Computed values

Task: estimate the LDA result for ZnSe (P63/mmc).
Answer: energy relative to the zinc blende structure 167.8 meV/atom